DFT results

When zinc and germanium co-doped zinc blende GaN, 25 at.% Zn and 25 at.% Ge on the cation sublattice (stress-free, one quasi-random Ga24Zn12Ge12N48 cell) is calculated with DFT (PBEsol) (remark: not checked against measurements), the lattice constant a is 4.503 Å.

We ran DFT (PBEsol) on rock salt GaN with Li on 12.5% of the cation sites and Ta on 12.5% of the cation sites (stress-free, one quasi-random Ga36Li6Ta6N48 cell) (remark: not checked against measurements) and found that its lattice constant a is 4.261 Å.

When Y–Gd co-doped polar o-phase ZrO2 (Pca2_1) with Y on 3.12% and Gd on 3.12% of cation sites, compensated by vacancies on 1.56% of O sites (stress-free, one quasi-random Zr30YGdO63 cell) is calculated with HSE06 hybrid DFT (remark: not checked against measurements), the lattice constant a is 5.282 Å, the b lattice parameter is 5.074 Å and the unit-cell parameter c is 5.113 Å.

When (Mg, Hf) co-doped layered hexagonal AlN with 8.33% Mg and 8.33% Hf on the cation sites, layers held flat (clamped to the wurtzite phase's (0001) plane at -1% biaxial strain, one quasi-random Al40Mg4Hf4N48 cell) is calculated with DFT-LDA (remark: not checked against measurements), the lattice constant a is 3.123 Å and the unit-cell parameter c is 4.466 Å.

We ran DFT (PBEsol) on rutile TiO2 with 3 Ti replaced by P and 1 by Li in a supercell of 16 formula units (lowest arrangement found, stress-free, space group P1, the ideal rutile cell's axes a ≤ b) (remark: not checked against measurements; the rutile cell can't hold a distortion that may lower it) and found that its a is 4.704 Å, its b-axis lattice constant is 4.736 Å, its c-axis length is 2.924 Å, its V_cell/Z is 32.44 Å³ and its maximum deviation of the cell angles from 90° is 4.7 deg.

When calcium and titanium co-doped zinc blende Al0.67Sc0.33N, 2.08 at.% Ca and 2.08 at.% Ti on the cation sublattice (stress-free, one quasi-random Al30Sc16TiCaN48 cell) is calculated with r2SCAN+rVV10 (remark: not checked against measurements), the lattice constant a is 4.553 Å.

When polar orthorhombic ZrO2 with Sn substituting for 6.25% of the cations ((001) film at +2% biaxial strain, one quasi-random Zr30Sn2O64 cell) is calculated with r2SCAN meta-GGA (remark: not checked against measurements), the lattice constant a is 5.403 Å, the b lattice parameter is 5.169 Å and the unit-cell parameter c is 5.053 Å.

When lithium and silicon co-doped zinc blende AlN, 2.08 at.% Li and 4.17 at.% Si on the cation sublattice (stress-free, one quasi-random Al45Si2LiN48 cell) is calculated with r2SCAN meta-GGA (remark: not checked against measurements), the lattice constant a is 4.365 Å.

When polar o-ZrO2 with 12.5% of the cations replaced by Eu and 3.12% of the O sites left vacant as compensation (stress-free, one quasi-random Zr28Eu4O62 cell) is calculated with HSE06 hybrid DFT (remark: not checked against measurements; a more distorted form of the stress-free polar phase is lower), the lattice constant a is 5.298 Å, the b lattice parameter is 5.111 Å and the unit-cell parameter c is 5.169 Å.

When W (wolfram) (Pm-3n, #223) (A15 structure) is calculated with RPBE, the a is 5.098 Å. Experiment gives it a = 5.051 Å (β-W (A15)).

When ZnS in the flat-layer P6_3/mmc-type hexagonal structure (planarity imposed), 50% of cation sites occupied by Mg (stress-free, one quasi-random Zn24Mg24S48 cell) is calculated with r2SCAN meta-GGA (remark: not checked against measurements), the lattice constant a is 4.123 Å and the unit-cell parameter c is 5.526 Å.

When the Ruddlesden-Popper phase Ba4Zr3O10 ((001) film at +2% biaxial strain, space group Cmce, the ideal Ruddlesden-Popper cell's axes a ≤ b) is calculated with DFT-LDA (remark: not checked against measurements; its symmetry isn't settled), the a is 4.233 Å, the b-axis lattice constant is 4.233 Å, the c-axis length is 29.360 Å, the V_cell/Z is 263.08 Å³ and the mean angle subtended at a shared anion by adjacent octahedral cations is 172.3 deg.

When Hf0.5Zr0.5O2 (polar orthorhombic, No. 29) doped with Sc and P on 9.38% and 9.38% of the cation sites respectively (stress-free, one quasi-random Hf13Zr13Sc3P3O64 cell) is calculated with r2SCAN meta-GGA (remark: not checked against measurements), the lattice constant a is 5.312 Å, the b lattice parameter is 5.022 Å and the unit-cell parameter c is 5.070 Å.

When rock salt Al0.75Sc0.25N with Ti on 8.33% of the cation sites and C on 8.33% of the anion sites (stress-free, one quasi-random Al32Sc12Ti4C4N44 cell) is calculated with r2SCAN+rVV10 (remark: not checked against measurements), the lattice constant a is 4.202 Å.

When strontium and hafnium co-doped zinc blende AlN, 4.17 at.% Sr and 4.17 at.% Hf on the cation sublattice (stress-free, one quasi-random Al44Sr2Hf2N48 cell) is calculated with DFT-LDA (remark: not checked against measurements), the lattice constant a is 4.409 Å.

We ran DFT (PBEsol) on Li/P co-doped rocksalt GaN with 8.33% Li and 8.33% P on the cation sites (stress-free, one quasi-random Ga40Li4P4N48 cell) (remark: not checked against measurements) and found that its lattice constant a is 4.244 Å.